Task: estimate the HSE06@PBE result for the (010) LiSbSe2 surface (#8) (thickness t = 8.4 Å).
Answer: electron affinity 4.51 eV

Task: estimate the Tersoff (force field) result for V_Ge (q = 0) in Ge (#141) (in-plane strain: +1% biaxial, plane: (001), cell size: 32 atoms, μi = μi(pure element)).
Answer: defect formation energy 3.53 eV
When Ge (Fd-3m) is measured, the vacancy formation energy is 2 eV (from quenched-in acceptor attributed to vacancy, quenching).

Task: estimate the PBEsol result for the (010) InGaAlAs3 surface (#44) (thickness t = 6.2 Å).
Answer: electron affinity 4.78 eV

Task: estimate the PBE result for the (11-20) CdMnSeTe surface (#160) (thickness t = 4.4 Å) (remark: not the ground state; doubtful: it includes the strain energy of another functional's geometry).
Answer: surface energy 0.21 J/m2